crystal	space group	case	method	remark	E<sub>form</sub> [eV/atom]	experiment
SiGe5	I-4m2	-	DFT (LDA)	-	0.01	-
TiZrBa<sub>2</sub>O<sub>6</sub>	P4/mmm	-	DFT (PBE)	-	-3.18	-
ZnPbI<sub>4</sub>	R-3m	-	PBE+D3(BJ)	-	-0.82	-
Sn<sub>2</sub>NiAu	P3m1	-	DFT (PBEsol)	-	-0.28	-
hexagonal TbCr6Ge6	P6/mmm, #191	-	DFT (PBE)	-	-0.19	-
NbTaHf<sub>2</sub>N<sub>4</sub>	P-6m2	P-6m2 configuration, 20% heteroatomic pairs	DFT (r2SCAN)	-	-1.60	-
Zn<sub>6</sub>CdO<sub>7</sub>	C2/m	-	MACE-MPA-0 (machine-learned potential)	-	-1.37	-
Cr<sub>3</sub>V<sub>4</sub>LuO<sub>12</sub>	C2/m	-	PBE+U	-	-2.50	-
YRbOTe	Pmm2	-	DFT (PBE)	doubtful: it includes the strain energy of another functional's geometry	-1.76	-
Nb<sub>2</sub>O<sub>5</sub>	Pmm2	-	DFT (LDA)	-	-3.03	Nb2O5 (phase not stated): formation enthalpy = -462.96 kcal/mol (298 K)
AlGaAsSb	R3m	-	DFT (PBEsol)	doubtful: it includes the strain energy of another functional's geometry	-0.19	-
V<sub>2</sub>TaZrN<sub>4</sub>	R-3m	-	PET-OMAD-S (machine-learned potential)	-	-1.31	-
Sc2InAl2N5	I4/mmm	-	DFT (r2SCAN)	doubtful: it includes the strain energy of another functional's geometry	-1.35	-
AuCuO<sub>2</sub>	R-3m	-	DFT (PBE)	-	-0.05	-
Rh<sub>3</sub>ScB	Pm-3m	-	DFT (PBE)	-	-0.75	-
Zr<sub>2</sub>GeSiO<sub>8</sub>	R3m	-	MACE-MPA-0+D3(BJ) (machine-learned potential)	-	-2.73	-
CSiGe<sub>2</sub>	R3m	-	DFT (PBE)	-	0.52	-
Zn<sub>2</sub>MgTe<sub>3</sub>	P3m1	-	DFT (PBEsol)	-	-0.52	-
rhombohedral In3GaAlN5	R3m, no. 160	-	DFT (LDA)	-	-0.67	-
PdHfSi	Pnma	-	DFT (PBE)	doubtful: it includes the strain energy of another functional's geometry	-0.93	-
Y<sub>4</sub>As<sub>2</sub>S<sub>3</sub>	P-6m2	-	DFT (PBEsol)	-	-1.67	-
SiGe	C2/c	-	DFT (r2SCAN)	-	0.19	-
TlKCl<sub>2</sub>	P-3m1	-	DFT (r2SCAN)	-	-1.67	-
cubic Laves phase Al<sub>2</sub>Lu	-	-	DFT (PBE)	-	-0.49	-